First-principles data

- Nb2B3 (Cmcm), (110) top surface, current along [001], single crystal with fully diffuse surfaces: r2SCAN + a Boltzmann size-effect model (remark: not checked against measurements; its bulk resistivity comes from a calculation that missed its lab check) ρ_film (5 nm, 295 K) 18.3 μΩ cm, ρ_film (10 nm, 295 K) 13.6 μΩ cm, ρ_film (20 nm, 295 K) 11.1 μΩ cm
- tetragonal YCo2B2 (I4/mmm, no. 139), (101) surface orientation, [010] transport direction, no grain boundaries, purely diffuse surface scattering: r2SCAN + a Boltzmann size-effect model (remark: not checked against measurements; its bulk resistivity comes from a calculation that missed its lab check) ρ_film (5 nm, 295 K) 29.2 μΩ cm, ρ_film (10 nm, 295 K) 21.9 μΩ cm, ρ_film (20 nm, 295 K) 18.1 μΩ cm
- B19 MoIr (Pmma, no. 51), no grain boundaries, completely diffuse surface scattering, orientation average: PBEsol + a Boltzmann size-effect model (remark: not checked against measurements; its bulk resistivity comes from a calculation that missed its lab check) ρ_film (5 nm, 295 K) 16.9 μΩ cm, ρ_film (10 nm, 295 K) 13.4 μΩ cm, ρ_film (20 nm, 295 K) 11.6 μΩ cm, ρ_film (50 nm, 295 K) 10.5 μΩ cm
- alpha′-Ag3In (Pm-3m, no. 221), J ⟂ [10-1] within the (111) surface plane, single crystal, Fuchs-Sondheimer-type diffuse surfaces with p = 0: r2SCAN + a Boltzmann size-effect model (remark: not checked against measurements; its bulk resistivity comes from a calculation that missed its lab check) ρ_film (5 nm, 295 K) 14.5 μΩ cm, ρ_film (10 nm, 295 K) 10.2 μΩ cm, ρ_film (20 nm, 295 K) 7.94 μΩ cm
- cubic MgAg2Zn (Fm-3m, no. 225), (001) surface orientation, [110] transport direction, no grain boundaries, purely diffuse surface scattering: r2SCAN + a Boltzmann size-effect model (remark: not checked against measurements; its bulk resistivity comes from a calculation that missed its lab check) ρ_film (5 nm, 295 K) 13.3 μΩ cm, ρ_film (10 nm, 295 K) 9.31 μΩ cm, ρ_film (20 nm, 295 K) 7.05 μΩ cm
- hexagonal LiIr (P-6m2, no. 187), (10-11) surface orientation, [-12-10] transport direction, no grain boundaries, purely diffuse surface scattering: r2SCAN + a Boltzmann size-effect model (remark: not checked against measurements; its bulk resistivity comes from a calculation that missed its lab check) ρ_film (5 nm, 295 K) 10.6 μΩ cm, ρ_film (10 nm, 295 K) 8.70 μΩ cm, ρ_film (20 nm, 295 K) 7.55 μΩ cm
- CsCl-type ruthenium monosilicide (Pm-3m, no. 221), (111) surface orientation, [10-1] transport direction, no grain boundaries, purely diffuse surface scattering: r2SCAN + a Boltzmann size-effect model (remark: not checked against measurements; its bulk resistivity comes from a calculation that missed its lab check) ρ_film (5 nm, 295 K) 19.3 μΩ cm, ρ_film (10 nm, 295 K) 12.7 μΩ cm, ρ_film (20 nm, 295 K) 8.88 μΩ cm
- L10 PtZn, J ⟂ [1-10] within the (111) surface plane, single crystal, Fuchs-Sondheimer-type diffuse surfaces with p = 0: r2SCAN + a Boltzmann size-effect model (remark: not checked against measurements; its bulk resistivity comes from a calculation that missed its lab check) ρ_film (5 nm, 295 K) 9.07 μΩ cm, ρ_film (10 nm, 295 K) 6.33 μΩ cm, ρ_film (20 nm, 295 K) 4.70 μΩ cm
- D022 vanadium trialuminide, D0_22 structure, (001) single crystal, transport along [100], fully diffuse surface scattering (p = 0): r2SCAN + a Boltzmann size-effect model (remark: not checked against measurements; its bulk resistivity comes from a calculation that missed its lab check) ρ_film (5 nm, 295 K) 143 μΩ cm, ρ_film (10 nm, 295 K) 97.8 μΩ cm, ρ_film (20 nm, 295 K) 71.4 μΩ cm
- Zr2Si (I4/mcm), (111) top surface, current along [10-1], single crystal with fully diffuse surfaces: r2SCAN + a Boltzmann size-effect model (remark: not checked against measurements; its bulk resistivity comes from a calculation that missed its lab check) ρ_film (5 nm, 295 K) 47.7 μΩ cm, ρ_film (10 nm, 295 K) 36.3 μΩ cm, ρ_film (20 nm, 295 K) 29.9 μΩ cm
- D022 TaPd3 (I4/mmm, no. 139), J ⟂ [010] within the (101) surface plane, single crystal, Fuchs-Sondheimer-type diffuse surfaces with p = 0: r2SCAN + a Boltzmann size-effect model (remark: not checked against measurements; its bulk resistivity comes from a calculation that missed its lab check) ρ_film (5 nm, 295 K) 26.7 μΩ cm, ρ_film (10 nm, 295 K) 19.6 μΩ cm, ρ_film (20 nm, 295 K) 15.5 μΩ cm
- B19 AuCd (Pmma), averaged over orientations, single crystal with fully diffuse surfaces: PBEsol + a Boltzmann size-effect model (remark: not checked against measurements; its bulk resistivity comes from a calculation that missed its lab check) ρ_film (5 nm, 295 K) 14.3 μΩ cm, ρ_film (10 nm, 295 K) 10.3 μΩ cm, ρ_film (20 nm, 295 K) 8.18 μΩ cm, ρ_film (50 nm, 295 K) 6.83 μΩ cm
- L21 AgAuZn2, J ⟂ [110] within the (001) surface plane, single crystal, Fuchs-Sondheimer-type diffuse surfaces with p = 0: r2SCAN + a Boltzmann size-effect model (remark: not checked against measurements; its bulk resistivity comes from a calculation that missed its lab check) ρ_film (5 nm, 295 K) 15.6 μΩ cm, ρ_film (10 nm, 295 K) 11.3 μΩ cm, ρ_film (20 nm, 295 K) 8.87 μΩ cm
- ThCr2Si2-type ScCo2Si2, J ⟂ [1-10] within the (111) surface plane, single crystal, Fuchs-Sondheimer-type diffuse surfaces with p = 0: r2SCAN + a Boltzmann size-effect model (remark: not checked against measurements; its bulk resistivity comes from a calculation that missed its lab check) ρ_film (5 nm, 295 K) 18.5 μΩ cm, ρ_film (10 nm, 295 K) 14.2 μΩ cm, ρ_film (20 nm, 295 K) 11.9 μΩ cm
- MAX-phase V2GaC, (10-11) surface orientation, [-12-10] transport direction, no grain boundaries, purely diffuse surface scattering: r2SCAN + a Boltzmann size-effect model (remark: not checked against measurements; its bulk resistivity comes from a calculation that missed its lab check) ρ_film (5 nm, 295 K) 27.9 μΩ cm, ρ_film (10 nm, 295 K) 22.6 μΩ cm, ρ_film (20 nm, 295 K) 19.9 μΩ cm
- B11 TiCu, J ⟂ [1-10] within the (110) surface plane, single crystal, Fuchs-Sondheimer-type diffuse surfaces with p = 0: r2SCAN + a Boltzmann size-effect model (remark: not checked against measurements; its bulk resistivity comes from a calculation that missed its lab check) ρ_film (5 nm, 295 K) 41.5 μΩ cm, ρ_film (10 nm, 295 K) 33.8 μΩ cm, ρ_film (20 nm, 295 K) 29.8 μΩ cm
- CrB-type yttrium monosilicide (Cmcm, no. 63), no grain boundaries, completely diffuse surface scattering, orientation average: PBEsol + a Boltzmann size-effect model (remark: not checked against measurements; its bulk resistivity comes from a calculation that missed its lab check) ρ_film (5 nm, 295 K) 72.5 μΩ cm, ρ_film (10 nm, 295 K) 55.5 μΩ cm, ρ_film (20 nm, 295 K) 46.6 μΩ cm, ρ_film (50 nm, 295 K) 41.4 μΩ cm
- L12 ZrRh3 (Pm-3m, no. 221), J ⟂ [10-1] within the (111) surface plane, single crystal, Fuchs-Sondheimer-type diffuse surfaces with p = 0: r2SCAN + a Boltzmann size-effect model (remark: not checked against measurements; its bulk resistivity comes from a calculation that missed its lab check) ρ_film (5 nm, 295 K) 20.2 μΩ cm, ρ_film (10 nm, 295 K) 16.0 μΩ cm, ρ_film (20 nm, 295 K) 13.8 μΩ cm
- hexagonal MgAu2Ga (P63/mmc, no. 194), J ⟂ [11-20] within the (0001) surface plane, single crystal, Fuchs-Sondheimer-type diffuse surfaces with p = 0: r2SCAN + a Boltzmann size-effect model (remark: not checked against measurements; its bulk resistivity comes from a calculation that missed its lab check) ρ_film (5 nm, 295 K) 13.6 μΩ cm, ρ_film (10 nm, 295 K) 10.2 μΩ cm, ρ_film (20 nm, 295 K) 8.30 μΩ cm
- orthorhombic RuSb (Pnma, no. 62), (101) surface orientation, [010] transport direction, no grain boundaries, purely diffuse surface scattering: r2SCAN + a Boltzmann size-effect model (remark: not checked against measurements; its bulk resistivity comes from a calculation that missed its lab check) ρ_film (5 nm, 295 K) 41.2 μΩ cm, ρ_film (10 nm, 295 K) 38.3 μΩ cm, ρ_film (20 nm, 295 K) 36.9 μΩ cm
- tetragonal Au2Be (I4/mmm, no. 139), (110) surface orientation, [1-10] transport direction, no grain boundaries, purely diffuse surface scattering: r2SCAN + a Boltzmann size-effect model (remark: not checked against measurements; its bulk resistivity comes from a calculation that missed its lab check) ρ_film (5 nm, 295 K) 15.9 μΩ cm, ρ_film (10 nm, 295 K) 12.2 μΩ cm, ρ_film (20 nm, 295 K) 10.1 μΩ cm
- hexagonal Al5W (P6322, no. 182), no grain boundaries, completely diffuse surface scattering, orientation average: r2SCAN+SOC + a Boltzmann size-effect model (remark: not checked against measurements; its bulk resistivity comes from a calculation that missed its lab check) ρ_film (5 nm, 295 K) 33.3 μΩ cm, ρ_film (10 nm, 295 K) 23.0 μΩ cm, ρ_film (20 nm, 295 K) 17.2 μΩ cm, ρ_film (50 nm, 295 K) 13.5 μΩ cm
- hexagonal tantalum diboride, J ⟂ [-12-10] within the (10-10) surface plane, single crystal, Fuchs-Sondheimer-type diffuse surfaces with p = 0: r2SCAN + a Boltzmann size-effect model (remark: not checked against measurements; its bulk resistivity comes from a calculation that missed its lab check) ρ_film (5 nm, 295 K) 16.8 μΩ cm, ρ_film (10 nm, 295 K) 13.8 μΩ cm, ρ_film (20 nm, 295 K) 12.4 μΩ cm
- AuCu3-type ScPd3, J ⟂ [001] within the (110) surface plane, single crystal, Fuchs-Sondheimer-type diffuse surfaces with p = 0: r2SCAN + a Boltzmann size-effect model (remark: not checked against measurements; its bulk resistivity comes from a calculation that missed its lab check) ρ_film (5 nm, 295 K) 31.5 μΩ cm, ρ_film (10 nm, 295 K) 22.7 μΩ cm, ρ_film (20 nm, 295 K) 17.3 μΩ cm